Q: What does PBEsol give for W self-diffusion along the coincidence interface of W(001) with TiN(001) (8:9 surface unit cells, twist angle 45°, in-plane strain in TiN of -0.2% and -0.2%) (remark: the same calculation in r2SCAN missed its lab check; an idealized interface; may depend on the cell's width; the path in the bulk is nearly flat, and its top is unsure)?
A: The activation energy in the easiest direction minus the bulk value is -1.72 eV.